r²SCAN run on W at the Σ7 [1̄11] symmetric tilt boundary with a (321) boundary plane in bcc Mo, solute replacing Mo at 0.8 Å from the GB plane, coverage of 1 atom per 0.93 nm² (remark: this method missed its lab check) finished: dopant or impurity segregation energy, bulk Mo substitutional site as zero (negative if trapped) = 0.07 eV